Computed values

## Al3GaP2Sb2 (P-4m2, tetragonal), +1% biaxial strain in the (001) plane
PBE results
strain normal to the (001) plane: -0.998 %

## tetrataenite (FeNi), +1.5% biaxial strain in the (001) plane
PBEsol results
strain normal to the (001) plane: -1.430 %